Computed values

a-GaZnO (Ga:Zn = 1:1), Ga atom (neighbours O at 1.84, 1.89 and 1.89 Å; H at 1.60 Å; nearest metal Zn at 2.84 Å; 1.6 Å from the defect) at an O vacancy holding one H (charge 0; as H on metal; the missing O was bonded to 2 Ga and 2 Zn; nearest metals Ga at 1.7 Å, Ga at 1.9 Å, Zn at 2.2 Å, Zn at 2.4 Å and Zn at 3.5 Å) / r2SCAN (remark: a learned potential made the glass; this form is never the stable one in HSE06) / s-channel spin population in the atom's projector augmented-wave sphere 0.015 electrons / atomic p spin population (PAW sphere) 0.020 electrons / d-orbital spin population in the atom's PAW sphere 0.003 electrons
low-density non-crystalline InGaZnO₄ (mass density 4.75 g/cm³), Zn atom (neighbours O at 1.90 and 1.93 Å; nearest metal Zn at 2.74 Å; 2.34 Å from the defect) with the most spin in its sphere at an O vacancy holding one H (charge 0; as H on metal; the missing O was bonded to 1 In and 3 Zn; nearest metals Zn at 1.8 Å, Zn at 1.9 Å, In at 2.1 Å, Zn at 2.3 Å and Zn at 3.4 Å) / HSE06 on r²SCAN geometries (remark: a learned potential made the glass; this form is never the stable one in HSE06) / s-channel spin population in the atom's projector augmented-wave sphere 0.087 electrons / atomic p spin population (PAW sphere) 0.065 electrons / d-orbital spin population in the atom's PAW sphere 0.014 electrons
a-InZnO (In:Zn = 2:1), In atom (neighbours O at 2.09, 2.11, 2.16, 2.20 and 2.25 Å; nearest metal In at 3.20 Å; 3.62 Å from the defect) at an O vacancy with one H 3.6 Å away (charge 0; as H on metal; the missing O was bonded to 3 In; the metals nearest to the vacant site are In at 2.0 Å, In at 2.0 Å, In at 2.7 Å, In at 3.4 Å and In at 3.5 Å) / LAK on r²SCAN geometries (remark: a learned potential made the glass; it may ionize in a larger cell; this form is never the stable one in HSE06) / s-channel spin population in the atom's projector augmented-wave sphere 0.002 electrons / atomic p spin population (PAW sphere) 0.001 electrons / d-orbital spin population in the atom's PAW sphere 0.001 electrons
a-GaZnO (Ga:Zn = 2:1), O atom (neighbours Ga at 1.86 Å (which has 3 O), Zn at 1.92 Å (4 O), Ga at 1.94 Å (5 O); 4.65 Å from the defect) at an O vacancy holding one H (charge 0; as H on metal; the missing O was bonded to 3 Ga; nearest metals Ga at 2.2 Å, Ga at 2.3 Å, Ga at 2.4 Å, Ga at 2.7 Å and Zn at 3.0 Å) / r2SCAN (remark: a learned potential made the glass; this form is never the stable one in HSE06) / s-channel spin population in the atom's projector augmented-wave sphere 0.008 electrons / atomic p spin population (PAW sphere) 0.090 electrons
amorphous multicomponent oxide with In, Ga and Zn cations in a mole ratio of 1:1:4, In atom (neighbours O at 2.11, 2.18, 2.21, 2.21, 2.22 and 2.53 Å; nearest metal Zn at 2.91 Å; 3.64 Å from the defect) at an O vacancy with one H 3.6 Å away (charge 0; as H on metal; the missing O was bonded to 2 In and 2 Zn; the metals nearest to the vacant site are In at 1.9 Å, In at 2.2 Å, Zn at 2.3 Å, Zn at 2.5 Å and In at 3.5 Å) / r2SCAN (remark: a learned potential made the glass; it may ionize in a larger cell; this form is never the stable one in HSE06) / s-channel spin population in the atom's projector augmented-wave sphere 0.001 electrons / atomic p spin population (PAW sphere) 0.001 electrons / d-orbital spin population in the atom's PAW sphere 0.000 electrons
a-InZnO (In:Zn = 1:2), Zn atom (neighbours O at 1.90, 1.91 and 1.94 Å; nearest metal In at 2.97 Å; 1.89 Å from the defect) at an O vacancy with one H 2.0 Å away (charge 0; as H on metal; the missing O was bonded to 2 In and 2 Zn; the metals nearest to the vacant site are Zn at 1.9 Å, In at 2.0 Å, In at 2.2 Å, Zn at 3.0 Å and Zn at 3.3 Å) / HSE06 on r²SCAN geometries (remark: a learned potential made the glass; it may ionize in a larger cell; this form is never the stable one in HSE06) / s-channel spin population in the atom's projector augmented-wave sphere 0.016 electrons / atomic p spin population (PAW sphere) 0.025 electrons / d-orbital spin population in the atom's PAW sphere 0.011 electrons
amorphous multicomponent oxide with In, Ga and Zn cations in a mole ratio of 1:3:6, H atom (neighbours Zn at 1.56 Å (which has 3 O), Zn at 1.75 Å (2 O); nearest O at 2.81 and 2.85 Å) at an O vacancy holding one H (charge 0; as H on metal; the missing O was bonded to 1 Ga and 3 Zn; nearest metals Zn at 1.5 Å, Zn at 1.9 Å, Zn at 2.3 Å, Ga at 2.5 Å and In at 3.6 Å) / r2SCAN (remark: a learned potential made the glass; it may ionize in a larger cell; this form is never the stable one in HSE06) / s-channel spin population in the atom's projector augmented-wave sphere 0.015 electrons
amorphous multicomponent oxide with In, Ga and Zn cations in a mole ratio of 1:4:1, O atom (neighbours Ga at 1.85 Å (which has 4 O), Zn at 2.01 Å (4 O), Zn at 2.07 Å (5 O); 3.06 Å from the defect) at an O vacancy holding one H (charge 0; as H on metal; the missing O was bonded to 1 In, 1 Ga and 1 Zn; nearest metals Zn at 2.3 Å, Ga at 2.4 Å, In at 2.6 Å, Ga at 2.9 Å and Zn at 3.1 Å) / HSE06 on r²SCAN geometries (remark: a learned potential made the glass; this form is never the stable one in HSE06) / s-channel spin population in the atom's projector augmented-wave sphere 0.012 electrons / atomic p spin population (PAW sphere) 0.096 electrons
amorphous In-Ga-Zn oxide (In:Ga:Zn = 2:1:3), O atom (neighbours Zn at 1.95 Å (which has 2 O), Zn at 2.06 Å (4 O), In at 2.23 Å (6 O), In at 2.28 Å (6 O); 3.77 Å from the defect) at an O vacancy holding one H (charge 0; as H on metal; the missing O was bonded to 1 In and 2 Zn; nearest metals Zn at 1.9 Å, In at 2.2 Å, Zn at 2.2 Å, In at 2.8 Å and Zn at 3.1 Å) / r2SCAN (remark: a learned potential made the glass; it may ionize in a larger cell; this form is never the stable one in HSE06) / s-channel spin population in the atom's projector augmented-wave sphere 0.007 electrons / atomic p spin population (PAW sphere) 0.046 electrons
amorphous In-Zn oxide (In:Zn = 1:5), Zn atom (neighbours O at 1.95, 1.96, 2.05, 2.12 and 2.45 Å; nearest metal Zn at 2.87 Å; 5.66 Å from the defect) at an O vacancy holding one H (charge 0; as H on metal; the missing O was bonded to 3 In; nearest metals In at 2.1 Å, In at 2.2 Å, In at 2.8 Å, In at 3.5 Å and Zn at 3.6 Å) / HSE06 on r²SCAN geometries (remark: a learned potential made the glass; it may ionize in a larger cell; this form is never the stable one in HSE06) / s-channel spin population in the atom's projector augmented-wave sphere 0.002 electrons / atomic p spin population (PAW sphere) 0.002 electrons / d-orbital spin population in the atom's PAW sphere 0.002 electrons